Relaxed structures from a DFT study of these cases:
- Al on Ga's site with added H near the interface of amorphous Al2O3 on β-Ga2O3(-201)
- Al on Ga's site near the interface of amorphous Al2O3 on β-Ga2O3(-201)

They can include metastable forms and reference structures, such as a clean host or a free molecule. Learned potentials proposed many of the starting structures, and made any amorphous part.

A periodic cell (Al49Ga59HO162, net moment 1 μB), relaxed in r2SCAN:
271
Lattice="10.5862 0 0 0.3246 10.5813 0 0 0 25.3893" pbc="T T T"
Al 0.463 9.93 0.025
Ga 5.973 8.678 0.121
Ga 3.684 6.653 0.212
Ga 9.883 2.249 0.342
Ga 7.832 0.141 0.414
Ga 1.695 4.23 0.443
O 3.385 4.851 0.809
O 5.453 6.938 0.774
O 7.61 9.072 1.027
O 0.989 2.664 1.077
O 6.212 4.014 1.15
O 0.404 5.512 1.06
O 8.393 6.13 1.15
O 4.769 9.95 1.091
O 9.594 0.466 1.171
O 3.888 1.907 1.23
O 6.658 1.431 1.253
O 2.614 7.691 1.27
O 10.494 8.491 1.297
O 1.853 10.427 1.303
O 8.816 3.382 1.393
Ga 6.466 5.879 2.009
Ga 4.35 3.757 2.076
Ga 2.086 1.597 2.224
Ga 1.046 7.184 2.235
Ga 8.698 8.021 2.177
Ga 3.219 9.272 2.157
Ga 5.078 0.787 2.411
Ga 7.28 2.892 2.475
Ga 9.389 4.942 2.467
Ga 10.85 10.111 2.624
O 4.949 5.303 3.116
O 7.131 7.354 3.145
O 2.772 3.207 3.151
O 9.903 6.713 3.245
O 3.327 0.379 3.288
O 5.516 2.518 3.326
O 7.677 4.632 3.349
O 2.08 6.03 3.415
O 4.297 8.187 3.405
O 1.501 8.83 3.396
O 9.268 9.441 3.448
O 0.64 1.073 3.483
O 6.464 10.252 3.505
O 8.337 1.762 3.594
O 10.529 3.926 3.559
Ga 3.795 6.492 3.941
Ga 5.998 8.528 4.008
Ga 10.021 2.261 4.148
Ga 1.668 4.355 4.057
Ga 7.805 0.096 4.153
Ga 3.207 0.518 5.143
Ga 9.76 6.887 5.117
Ga 5.395 2.643 5.184
Ga 7.578 4.768 5.197
Ga 1.391 8.962 5.236
O 4.903 0.96 5.727
O 9.28 5.213 5.732
O 0.855 7.287 5.734
O 7.088 3.084 5.756
O 3.076 9.434 5.756
O 4.24 3.836 5.936
O 1.503 4.487 5.925
O 6.429 5.963 5.94
O 3.68 6.607 5.852
O 8.622 8.061 5.946
O 5.874 8.709 5.894
O 7.699 0.264 5.995
O 2.079 1.707 5.97
O 9.89 2.394 5.998
O 10.802 10.172 5.973
Ga 4.874 5.382 6.922
Ga 1.912 6.238 6.922
Ga 4.116 8.342 6.927
Ga 0.514 1.132 6.981
Ga 8.121 2.028 7.009
Ga 2.694 3.248 6.956
Ga 10.311 4.145 6.982
Ga 7.069 7.493 6.95
Ga 9.25 9.59 6.982
Ga 6.274 10.48 6.966
O 9.332 0.783 8.004
O 6.563 1.441 8.021
O 0.949 2.906 8.002
O 8.76 3.567 8.023
O 3.12 5.026 7.954
O 0.383 5.659 8.019
O 5.293 7.121 7.975
O 2.55 7.763 7.967
O 7.477 9.233 7.988
O 4.741 9.872 7.989
O 1.543 0.059 8.227
O 3.72 2.205 8.239
O 5.901 4.328 8.22
O 8.097 6.437 8.222
O 10.286 8.535 8.231
Ga 3.252 0.495 8.714
Ga 5.417 2.65 8.784
Ga 7.598 4.764 8.777
Ga 9.797 6.853 8.78
Ga 1.405 8.947 8.78
Ga 2.962 5.237 9.777
Ga 5.173 7.264 9.835
Ga 7.36 9.383 9.842
Ga 9.208 0.936 9.852
Ga 0.828 3.061 9.853
O 0.325 1.375 10.417
O 4.671 5.585 10.43
O 6.859 7.71 10.438
O 9.047 9.834 10.427
O 2.53 3.537 10.457
O 5.864 0.003 10.623
O 3.132 0.596 10.601
O 10.261 4.259 10.645
O 8.05 2.135 10.652
O 5.277 2.795 10.678
O 7.505 4.906 10.662
O 1.885 6.397 10.723
O 9.685 7.009 10.662
O 3.972 8.39 10.665
O 1.294 9.066 10.655
Ga 1.338 0.262 11.625
Ga 3.541 2.252 11.563
Ga 5.791 4.562 11.64
Ga 4.654 9.931 11.599
Ga 6.496 1.537 11.656
Ga 8.709 3.676 11.652
Ga 0.283 5.796 11.675
Ga 7.913 6.662 11.705
Al 2.446 7.914 11.678
Ga 10.095 8.75 11.652
H 3.453 4.369 11.842
O 2.002 1.809 12.616
O 4.001 4.136 12.617
O 10.707 10.292 12.639
O 4.729 1.213 12.723
O 6.894 3.325 12.742
O 6.33 6.084 12.692
O 8.556 8.187 12.682
O 2.859 9.579 12.656
O 9.734 2.604 12.845
O 9.131 5.434 12.769
O 0.748 7.565 12.783
O 5.699 8.935 12.841
O 7.525 0.471 12.854
O 1.311 4.714 12.88
O 3.44 6.941 12.943
Ga 9.229 0.922 13.353
Ga 0.855 3.011 13.39
Ga 5.17 7.292 13.449
Ga 7.388 9.367 13.422
Ga 2.839 5.371 13.62
Al 2.782 9.739 14.428
Al 4.661 1.22 14.528
Al 6.883 3.394 14.542
Al 9.141 5.511 14.592
Al 0.546 7.677 14.597
O 4.439 10.163 14.931
O 6.289 1.773 15
O 1.296 0.271 15.132
O 8.542 3.891 15.067
O 0.196 5.998 15.114
O 9.087 1.006 15.19
O 0.751 2.951 15.222
O 5.643 4.537 15.199
O 2.153 8.248 15.17
O 3.521 2.342 15.346
O 8.008 6.689 15.31
O 5.326 7.381 15.3
O 7.26 9.503 15.261
O 2.891 5.12 15.373
O 9.974 8.779 15.399
Al 6.427 6.083 15.915
Al 1.851 1.735 16.016
Al 7.298 0.691 16.12
Al 4.066 3.901 16.134
Al 9.632 2.749 16.208
Al 5.553 9.064 16.161
Al 10.494 10.376 16.178
Al 8.45 8.308 16.43
Al 1.333 5.169 16.503
O 5.63 0.142 17.05
Al 2.328 8.325 16.98
O 0.111 1.4 17.12
O 7.962 2.28 17.054
O 10.453 4.193 17.194
O 8.715 10.22 17.238
O 6.737 8.087 17.334
O 3.943 9.056 17.254
O 6.924 5.25 17.382
O 1.488 6.797 17.363
O 1.033 9.485 17.447
O 2.605 1.047 17.544
O 2.616 4.144 17.462
O 5.081 3.525 17.677
O 9.3 7.198 17.702
Al 4.086 0.144 17.92
Al 6.969 3.407 18.098
Al 1.073 0.449 18.291
Al 8.199 5.944 18.36
Al 3.792 4.107 18.745
Al 0.312 7.42 18.704
Al 7.788 0.532 18.828
Al 10.199 4.101 18.933
O 8.447 4.256 18.991
Al 6.615 8.268 19.113
O 6.617 1.908 19.161
O 10.692 5.744 19.56
O 2.096 7.911 19.619
O 4.365 0.439 19.665
O 4.159 5.56 19.662
O 7.471 6.803 19.718
O 4.912 8.338 19.706
O 7.537 9.628 19.706
O 9.143 0.688 19.886
O 0.459 2.869 19.858
O 10.292 8.588 19.922
O 1.166 0.173 19.956
O 3.48 2.926 20.014
Al 3.597 7.176 20.119
Al 5.211 2.06 20.281
Al 1.93 3.061 20.829
Al 4.409 9.71 20.797
Al 10.523 1.27 20.909
Al 1.226 9.104 20.854
Al 9.05 9.601 20.874
O 5.809 3.716 20.96
Al 5.025 5.295 21.339
Al 0.321 5.816 21.311
Al 7.982 6.491 21.394
O 1.66 4.654 21.67
O 9.235 5.232 21.831
O 4.084 6.858 21.799
O 2.912 9.422 21.767
O 8.641 8.027 21.924
O 10.597 10.234 21.918
O 5.396 1.468 21.973
O 1.563 1.815 21.959
O 0.902 7.324 21.995
O 6.403 6.233 22.073
O 5.547 9.31 22.076
O 9.491 2.205 22.23
O 8.142 10.55 22.309
Al 6.16 0.062 22.744
Al 5.607 3.129 22.763
O 4.288 4.401 22.761
Al 5.482 7.638 22.827
Al 8.889 3.729 22.894
Al 9.256 0.643 23.218
Al 2.648 4.752 23.173
O 7.192 3.698 23.485
Al 3.103 9.405 23.559
Al 1.738 1.711 23.683
Al 0.98 7.365 23.731
Al 8.626 8.279 23.677
O 6.917 7.955 23.988
O 3.058 0.525 24.098
O 2.063 3.398 24.149
O 2.194 6.129 24.206
O 9.867 7.031 24.232
O 4.268 8.155 24.182
O 1.524 8.948 24.255
O 0.236 1.019 24.354
O 5.275 2.41 24.404
O 9.759 4.139 24.397
O 9.412 9.719 24.396
O 6.203 10.491 24.496
O 8.262 1.662 24.666
Al 4.494 0.963 25.143
Al 6.824 2.873 25.146
Al 9.587 5.646 25.29

A periodic cell (Al49Ga59HO162, net moment 1 μB), relaxed in r2SCAN:
271
Lattice="10.5862 0 0 0.3246 10.5813 0 0 0 25.3893" pbc="T T T"
Al 0.46 9.931 0.025
Ga 5.969 8.679 0.122
Ga 3.68 6.653 0.215
Ga 9.877 2.251 0.343
Ga 7.827 0.143 0.413
Ga 1.69 4.23 0.444
O 3.38 4.851 0.812
O 5.449 6.939 0.776
O 7.606 9.073 1.027
O 0.983 2.665 1.079
O 0.401 5.513 1.062
O 4.764 9.951 1.091
O 9.589 0.467 1.171
O 3.881 1.908 1.231
O 6.205 4.016 1.153
O 8.388 6.131 1.152
O 6.652 1.433 1.254
O 2.608 7.692 1.271
O 10.488 8.492 1.298
O 1.847 10.427 1.304
O 8.809 3.384 1.397
Ga 6.457 5.88 2.014
Ga 4.341 3.758 2.081
Ga 2.078 1.598 2.226
Ga 1.04 7.184 2.236
Ga 8.691 8.021 2.179
Ga 3.212 9.272 2.158
Ga 5.068 0.788 2.414
Ga 7.27 2.894 2.478
Ga 9.382 4.944 2.471
Ga 10.841 10.11 2.624
O 4.941 5.304 3.122
O 7.121 7.355 3.148
O 2.764 3.208 3.156
O 9.896 6.714 3.248
O 3.316 0.38 3.288
O 5.505 2.52 3.329
O 7.668 4.634 3.353
O 2.072 6.03 3.421
O 4.286 8.186 3.41
O 1.491 8.829 3.396
O 9.259 9.443 3.449
O 0.63 1.073 3.483
O 6.453 10.251 3.505
O 8.325 1.764 3.597
O 10.522 3.928 3.565
Ga 3.785 6.492 3.95
Ga 5.987 8.529 4.012
Ga 10.011 2.262 4.147
Ga 1.662 4.356 4.067
Ga 7.793 0.097 4.152
Ga 3.189 0.525 5.145
Ga 9.751 6.888 5.119
Ga 5.376 2.646 5.188
Ga 7.562 4.771 5.201
Ga 1.377 8.959 5.236
O 4.887 0.96 5.724
O 9.264 5.215 5.733
O 0.844 7.285 5.741
O 7.065 3.092 5.764
O 3.06 9.439 5.752
O 1.496 4.493 5.937
O 3.665 6.606 5.864
O 8.605 8.06 5.943
O 5.855 8.707 5.9
O 7.681 0.263 5.995
O 2.059 1.719 5.96
O 9.868 2.396 5.996
O 4.227 3.838 5.954
O 6.412 5.959 5.957
O 10.79 10.171 5.975
Ga 4.852 5.383 6.938
Ga 1.9 6.238 6.942
Ga 4.096 8.352 6.927
Ga 0.5 1.138 6.976
Ga 8.105 2.029 7.007
Ga 2.677 3.249 6.97
Ga 10.29 4.149 6.984
Ga 7.057 7.492 6.953
Ga 9.23 9.593 6.975
Ga 6.25 10.483 6.972
O 9.314 0.78 7.999
O 6.545 1.446 8.014
O 0.919 2.905 7.993
O 8.73 3.574 8.021
O 3.11 5.033 7.995
O 0.363 5.659 8.023
O 5.269 7.121 7.984
O 2.531 7.777 7.963
O 7.456 9.229 7.987
O 4.717 9.878 7.999
O 1.532 0.077 8.226
O 3.71 2.199 8.231
O 8.078 6.438 8.234
O 10.26 8.535 8.227
O 5.855 4.362 8.282
Ga 3.237 0.503 8.757
Ga 5.402 2.65 8.785
Ga 7.575 4.766 8.799
Ga 9.781 6.853 8.786
Ga 1.379 8.966 8.752
Ga 9.184 0.923 9.846
Ga 0.785 3.052 9.843
Ga 2.927 5.183 9.833
Ga 5.143 7.303 9.821
Ga 7.34 9.366 9.84
O 0.293 1.373 10.418
O 2.478 3.501 10.431
O 6.831 7.697 10.447
O 9.023 9.823 10.424
O 3.106 0.631 10.635
O 8.029 2.119 10.638
O 10.221 4.254 10.637
O 4.573 5.687 10.612
O 1.256 9.091 10.63
O 6.168 10.562 10.614
O 5.292 2.785 10.665
O 7.461 4.899 10.683
O 1.851 6.407 10.711
O 9.671 7.006 10.669
O 3.935 8.413 10.665
Ga 1.338 0.293 11.615
Ga 6.477 1.512 11.637
Ga 3.53 2.401 11.649
Al 2.36 7.963 11.626
Ga 10.069 8.753 11.649
Ga 4.627 9.969 11.621
Ga 8.676 3.657 11.652
Ga 5.744 4.483 11.72
Ga 0.268 5.776 11.68
Ga 7.899 6.635 11.701
H 3.985 6.309 11.845
O 10.705 10.286 12.63
O 4.724 1.159 12.711
O 1.991 1.794 12.654
O 4.149 3.929 12.693
O 6.345 6.049 12.728
O 3.578 6.725 12.724
O 8.543 8.171 12.682
O 2.847 9.525 12.665
O 7.513 0.452 12.842
O 9.706 2.584 12.84
O 6.943 3.293 12.754
O 9.137 5.432 12.775
O 0.781 7.565 12.773
O 5.681 8.91 12.845
O 1.297 4.674 12.861
Ga 9.213 0.902 13.347
Ga 0.812 2.985 13.39
Ga 7.377 9.359 13.417
Ga 2.957 5.052 13.497
Ga 5.249 7.275 13.513
Al 2.79 9.741 14.429
Al 4.665 1.223 14.512
Al 6.893 3.389 14.551
Al 9.139 5.508 14.596
Al 0.577 7.654 14.588
O 4.444 10.164 14.935
O 6.292 1.768 15.003
O 1.297 0.254 15.138
O 8.552 3.887 15.082
O 0.195 5.988 15.107
O 2.195 8.223 15.145
O 9.084 0.988 15.185
O 0.748 2.935 15.223
O 5.673 4.544 15.228
O 2.908 5.103 15.285
O 8.005 6.686 15.319
O 5.305 7.369 15.337
O 7.257 9.49 15.258
O 3.526 2.332 15.351
O 9.996 8.759 15.39
Al 1.858 1.724 16.011
Al 6.438 6.082 15.962
Al 7.306 0.683 16.116
Al 4.079 3.904 16.118
Al 9.643 2.744 16.215
Al 5.559 9.072 16.175
Al 10.501 10.363 16.17
Al 8.465 8.298 16.429
Al 1.353 5.169 16.456
Al 2.346 8.316 16.965
O 5.643 0.135 17.062
O 0.11 1.384 17.119
O 7.973 2.264 17.062
O 10.481 4.186 17.189
O 8.723 10.2 17.23
O 1.504 6.791 17.341
O 6.741 8.069 17.333
O 3.951 9.059 17.256
O 2.654 4.178 17.424
O 6.94 5.243 17.417
O 1.046 9.469 17.439
O 2.606 1.046 17.545
O 5.096 3.512 17.674
O 9.313 7.19 17.702
Al 4.092 0.15 17.923
Al 6.981 3.399 18.106
Al 1.076 0.436 18.288
Al 8.228 5.934 18.38
Al 3.808 4.111 18.731
Al 0.332 7.419 18.695
Al 7.796 0.529 18.822
Al 10.225 4.096 18.925
O 8.474 4.241 18.995
Al 6.625 8.261 19.115
O 6.627 1.903 19.168
O 10.705 5.742 19.555
O 2.101 7.901 19.615
O 4.368 0.44 19.667
O 4.171 5.56 19.656
O 7.487 6.801 19.725
O 4.92 8.336 19.706
O 7.547 9.623 19.7
O 9.153 0.683 19.879
O 0.476 2.862 19.852
O 10.299 8.582 19.919
O 1.173 0.164 19.954
O 3.485 2.931 20.001
Al 3.605 7.173 20.115
Al 5.216 2.061 20.281
Al 1.942 3.06 20.828
Al 4.414 9.708 20.797
Al 10.531 1.266 20.905
Al 1.23 9.097 20.854
Al 9.057 9.599 20.87
O 5.815 3.715 20.96
Al 5.03 5.294 21.338
Al 0.327 5.816 21.308
Al 7.988 6.492 21.402
O 1.665 4.652 21.669
O 9.242 5.233 21.833
O 4.089 6.856 21.797
O 2.916 9.418 21.766
O 8.645 8.03 21.927
O 10.601 10.233 21.916
O 5.396 1.469 21.974
O 1.572 1.812 21.957
O 0.906 7.323 21.994
O 6.407 6.233 22.075
O 5.552 9.309 22.076
O 9.498 2.205 22.227
O 8.145 10.554 22.304
Al 6.163 0.063 22.744
Al 5.609 3.129 22.764
O 4.288 4.399 22.758
Al 5.483 7.638 22.828
Al 8.892 3.728 22.894
Al 9.258 0.644 23.215
Al 2.649 4.751 23.174
O 7.194 3.698 23.485
Al 3.102 9.405 23.559
Al 1.738 1.711 23.683
Al 0.98 7.365 23.732
Al 8.626 8.28 23.681
O 6.917 7.955 23.99
O 3.058 0.525 24.098
O 2.062 3.398 24.15
O 2.195 6.129 24.206
O 9.867 7.03 24.233
O 4.269 8.156 24.181
O 1.523 8.948 24.254
O 0.236 1.019 24.353
O 5.274 2.412 24.405
O 9.757 4.139 24.4
O 9.411 9.721 24.395
O 6.204 10.492 24.496
O 8.26 1.664 24.666
Al 4.493 0.964 25.145
Al 6.823 2.876 25.148
Al 9.584 5.647 25.293

A periodic cell (Al49Ga59HO162, charge +1), relaxed in r2SCAN:
271
Lattice="10.5862 0 0 0.3246 10.5813 0 0 0 25.3893" pbc="T T T"
Al 0.46 9.931 0.025
Ga 5.972 8.676 0.123
Ga 3.681 6.654 0.211
Ga 9.881 2.252 0.344
Ga 7.83 0.138 0.418
Ga 1.691 4.233 0.438
O 3.379 4.853 0.826
O 5.449 6.938 0.79
O 7.603 9.073 1.044
O 0.986 2.671 1.092
O 0.397 5.512 1.075
O 4.766 9.947 1.106
O 9.593 0.465 1.181
O 3.885 1.907 1.24
O 6.21 4.012 1.161
O 8.388 6.129 1.163
O 6.655 1.425 1.27
O 2.615 7.686 1.286
O 10.49 8.488 1.311
O 1.852 10.426 1.314
O 8.821 3.378 1.415
Ga 6.464 5.878 2.014
Ga 4.347 3.755 2.081
Ga 2.084 1.597 2.226
Ga 1.042 7.18 2.237
Ga 8.695 8.019 2.182
Ga 3.218 9.271 2.159
Ga 5.079 0.784 2.412
Ga 7.278 2.889 2.478
Ga 9.39 4.939 2.471
Ga 10.848 10.109 2.626
O 4.949 5.3 3.131
O 2.775 3.201 3.171
O 7.13 7.351 3.162
O 3.326 0.38 3.297
O 5.514 2.517 3.336
O 9.9 6.71 3.258
O 7.676 4.63 3.36
O 2.074 6.03 3.432
O 4.292 8.189 3.422
O 1.496 8.829 3.405
O 0.64 1.069 3.495
O 9.269 9.438 3.463
O 6.458 10.255 3.524
O 8.331 1.764 3.612
O 10.524 3.928 3.579
Ga 3.791 6.492 3.937
Ga 5.996 8.529 4.007
Ga 10.019 2.259 4.147
Ga 1.666 4.352 4.058
Ga 7.804 0.095 4.154
Ga 3.206 0.516 5.145
Ga 9.759 6.886 5.121
Ga 5.394 2.641 5.187
Ga 7.578 4.765 5.201
Ga 1.389 8.961 5.239
O 4.897 0.962 5.739
O 9.275 5.215 5.744
O 0.851 7.289 5.744
O 7.083 3.086 5.768
O 3.071 9.435 5.766
O 4.242 3.832 5.949
O 1.504 4.484 5.93
O 3.679 6.603 5.856
O 5.873 8.705 5.899
O 7.697 0.261 6.001
O 2.08 1.703 5.98
O 9.891 2.393 6.003
O 6.43 5.958 5.952
O 8.621 8.057 5.955
O 10.802 10.169 5.985
Ga 4.872 5.38 6.925
Ga 1.912 6.236 6.92
Ga 4.115 8.34 6.926
Ga 0.513 1.131 6.984
Ga 8.121 2.026 7.008
Ga 2.693 3.246 6.959
Ga 10.311 4.143 6.982
Ga 7.067 7.491 6.954
Ga 9.248 9.589 6.985
Ga 6.272 10.478 6.966
O 9.329 0.783 8.007
O 6.561 1.44 8.022
O 0.948 2.907 8.005
O 8.758 3.566 8.023
O 3.118 5.027 7.956
O 0.381 5.658 8.018
O 5.289 7.119 7.978
O 2.549 7.761 7.966
O 7.474 9.232 7.991
O 4.739 9.871 7.989
O 1.543 0.057 8.227
O 3.72 2.202 8.24
O 5.901 4.326 8.223
O 8.097 6.434 8.222
O 10.285 8.531 8.231
Ga 3.251 0.492 8.712
Ga 5.415 2.648 8.78
Ga 7.597 4.763 8.774
Ga 9.796 6.851 8.777
Ga 1.403 8.946 8.775
Ga 2.96 5.235 9.776
Ga 5.173 7.263 9.838
Ga 7.358 9.381 9.845
Ga 9.206 0.933 9.856
Ga 0.826 3.058 9.856
O 0.326 1.371 10.406
O 2.53 3.536 10.445
O 4.669 5.583 10.421
O 6.861 7.705 10.426
O 9.047 9.83 10.416
O 5.862 0.003 10.615
O 3.134 0.597 10.594
O 8.046 2.134 10.642
O 10.259 4.257 10.635
O 1.294 9.064 10.646
O 5.277 2.792 10.67
O 7.502 4.901 10.654
O 1.882 6.396 10.708
O 9.685 7.005 10.653
O 3.972 8.392 10.655
Ga 1.338 0.261 11.621
Ga 3.541 2.255 11.56
Ga 5.788 4.558 11.636
Ga 10.095 8.748 11.648
Ga 4.653 9.933 11.602
Ga 6.496 1.535 11.656
Ga 8.706 3.674 11.651
Ga 0.28 5.795 11.674
Ga 7.911 6.66 11.7
Al 2.445 7.912 11.672
H 3.446 4.372 11.835
O 1.998 1.813 12.597
O 4 4.129 12.601
O 2.86 9.578 12.646
O 10.704 10.293 12.623
O 4.728 1.209 12.712
O 6.893 3.323 12.732
O 6.324 6.085 12.674
O 8.551 8.187 12.667
O 7.53 0.463 12.839
O 9.737 2.596 12.828
O 9.129 5.431 12.756
O 0.746 7.562 12.772
O 5.704 8.927 12.825
O 1.316 4.709 12.862
O 3.443 6.931 12.926
Ga 9.23 0.919 13.354
Ga 0.853 3.01 13.388
Ga 5.169 7.29 13.447
Ga 7.388 9.365 13.424
Ga 2.836 5.369 13.619
Al 2.782 9.737 14.426
Al 4.66 1.216 14.526
Al 6.884 3.391 14.542
Al 9.14 5.511 14.588
Al 0.546 7.675 14.596
O 4.441 10.156 14.915
O 6.291 1.767 14.984
O 8.546 3.888 15.049
O 1.297 0.274 15.118
O 0.197 5.994 15.099
O 9.086 1.002 15.184
O 0.75 2.95 15.213
O 5.644 4.537 15.189
O 2.153 8.245 15.162
O 3.52 2.34 15.335
O 8.006 6.689 15.296
O 5.325 7.379 15.291
O 7.259 9.501 15.255
O 2.891 5.116 15.366
O 9.971 8.779 15.391
Al 6.428 6.083 15.914
Al 1.849 1.732 16.012
Al 7.292 0.694 16.122
Al 4.066 3.897 16.132
Al 9.63 2.75 16.206
Al 5.55 9.062 16.159
Al 10.489 10.375 16.178
Al 8.448 8.307 16.43
Al 1.333 5.167 16.504
O 5.624 0.144 17.038
O 7.956 2.288 17.035
Al 2.326 8.324 16.978
O 0.11 1.4 17.112
O 10.452 4.191 17.189
O 3.942 9.056 17.247
O 8.71 10.222 17.236
O 6.733 8.084 17.329
O 6.929 5.247 17.375
O 1.483 6.796 17.355
O 1.033 9.488 17.438
O 2.604 1.046 17.539
O 2.618 4.143 17.455
O 5.082 3.524 17.671
O 9.297 7.195 17.698
Al 4.085 0.144 17.92
Al 6.968 3.404 18.094
Al 1.072 0.45 18.289
Al 8.201 5.939 18.359
Al 3.792 4.104 18.743
Al 0.31 7.414 18.705
Al 7.783 0.521 18.837
Al 10.198 4.094 18.93
O 8.446 4.249 18.987
Al 6.611 8.259 19.113
O 6.617 1.902 19.154
O 10.688 5.739 19.558
O 2.093 7.906 19.616
O 4.366 0.434 19.665
O 4.157 5.556 19.663
O 7.47 6.796 19.717
O 4.909 8.332 19.708
O 7.534 9.618 19.708
O 9.137 0.681 19.893
O 0.457 2.862 19.856
O 10.29 8.583 19.923
O 1.162 0.17 19.954
O 3.48 2.921 20.011
Al 3.593 7.17 20.121
Al 5.212 2.055 20.282
Al 1.93 3.055 20.826
Al 4.406 9.705 20.799
Al 10.52 1.265 20.91
Al 1.224 9.101 20.851
Al 9.048 9.592 20.877
O 5.808 3.71 20.962
Al 5.023 5.29 21.34
Al 0.319 5.81 21.311
Al 7.979 6.484 21.394
O 1.658 4.648 21.671
O 9.234 5.227 21.837
O 4.08 6.853 21.804
O 2.907 9.418 21.768
O 8.639 8.02 21.925
O 10.595 10.229 21.923
O 5.396 1.464 21.977
O 1.561 1.81 21.959
O 0.902 7.315 21.998
O 6.401 6.229 22.075
O 5.538 9.306 22.086
O 9.489 2.2 22.238
O 8.139 10.538 22.32
Al 6.155 0.057 22.75
Al 5.604 3.126 22.763
O 4.286 4.397 22.765
Al 5.479 7.631 22.829
Al 8.887 3.727 22.899
Al 9.255 0.638 23.219
Al 2.645 4.749 23.171
O 7.189 3.696 23.491
Al 3.1 9.399 23.559
Al 1.735 1.708 23.682
Al 0.976 7.361 23.733
Al 8.622 8.28 23.676
O 6.914 7.952 23.995
O 3.053 0.52 24.104
O 2.06 3.396 24.154
O 2.188 6.12 24.218
O 9.863 7.031 24.24
O 4.263 8.145 24.192
O 1.522 8.942 24.264
O 0.234 1.019 24.363
O 5.27 2.41 24.411
O 9.752 4.134 24.412
O 9.407 9.719 24.407
O 6.198 10.489 24.507
O 8.257 1.664 24.681
Al 4.487 0.964 25.144
Al 6.819 2.874 25.144
Al 9.581 5.649 25.296
